Calculated properties

| Formula | Symmetry | Functional | Remark | Mixing energy relative to Pb$_{2}$Sn$_{2}$SSe$_{3}$ and Pb$_{2}$Sn$_{2}$STe$_{3}$ in the R$\bar{3}$m structure [meV/atom] |
|---|---|---|---|---|
| monoclinic ordered PbSnS$_{0.5}$Te$_{0.25}$Se$_{1.25}$ | Pm, No. 6 | hybrid DFT (HSE06) | doubtful: it includes the strain energy of another functional's geometry | -1.719 |